Simulation summary

La2Al2Se3S (space group Pm) by r2SCAN → density 5.237 g/cm³, mean distance to the nearest neighbour 2.656 Å, lattice constant a 5.981 Å, lattice constant b 4.105 Å, lattice constant c 8.261 Å, β of the conventional cell 110.1 °
HfInSeS (space group R3m) by r2SCAN → density 6.703 g/cm³, mean distance to the nearest neighbour 2.806 Å, lattice constant a 3.618 Å, lattice constant c 26.51 Å, mean distance from the Hf site to its 6 nearest neighbours 2.607 Å
Sr2AgAuCo2Si4 (space group C222) by r2SCAN → density 6.469 g/cm³, mean distance to the nearest neighbour 2.628 Å, lattice constant a 5.989 Å, lattice constant b 10.15 Å, lattice constant c 5.995 Å, mean distance from the Co site to its 4 nearest neighbours 2.482 Å
Ti2MoSn (space group P4/mmm) by r2SCAN → density 7.473 g/cm³, mean distance to the nearest neighbour 2.788 Å, lattice constant a 3.356 Å, lattice constant c 6.126 Å, mean distance from the Mo site to its 14 nearest neighbours 2.967 Å
TiNbCu (space group P4/nmm) by r2SCAN → density 7.324 g/cm³, mean distance to the nearest neighbour 2.677 Å, lattice constant a 3.211 Å, lattice constant c 8.983 Å, mean distance from the Nb site to its 14 nearest neighbours 2.968 Å
SnVSe2Te2 (space group P3m1) by r²SCAN+rVV10 → density 6.187 g/cm³, mean distance to the nearest neighbour 2.726 Å, lattice constant a 3.583 Å, lattice constant c 14.07 Å, mean distance from the Sn site to its 6 nearest neighbours 2.950 Å
Rh3MgIn2 (space group P-3m1) by PBEsol → density 9.931 g/cm³, mean distance to the nearest neighbour 2.708 Å, lattice constant a 4.464 Å, lattice constant c 5.451 Å, mean distance from In to its 8 nearest neighbours 2.727 Å, mean distance from Mg to its 8 nearest neighbours 2.740 Å
Ti3Ir (space group Cmcm) by r2SCAN → density 8.954 g/cm³, mean distance to the nearest neighbour 2.641 Å, lattice constant a 6.359 Å, lattice constant b 8.893 Å, lattice constant c 4.405 Å, mean distance from the Ir site to its 8 nearest neighbours 2.713 Å